Simulation summary

We ran DFT-r2SCAN on TbWO4Br [P-1] and found that its bulk modulus B is 46.5 GPa.